DFT results

We ran r2SCAN+rVV10 on a free-standing (001) slab of monoclinic (P21/c) HfO₂ with 6 cation layers (with 2 × (O replaced by 2 F) on each face per 26 Å² cell) (remark: the same calculation in HSE06 missed its lab check; the k-mesh can miss a band edge) and found that its ionisation energy I from bulk Ev (mean of top and bottom faces) is 9.49 eV. When a free-standing (111) film of 2 cation layers cut from polar orthorhombic (Pca21) Hf0.5Zr0.5O2 (polar axis c, Hf and Zr in alternate planes, bare) is calculated with r2SCAN+rVV10 (remark: not checked against measurements; the k-mesh can miss a band edge), the ionization potential of the positively poled surface is 6.50 eV, the E_vac − E_VBM at the negative polar surface is 7.25 eV, the P+ surface electron affinity is 2.51 eV, the electron affinity (negative polarization face) is 3.26 eV and the calculated electronic band gap (counting any surface states) is 4.0 eV.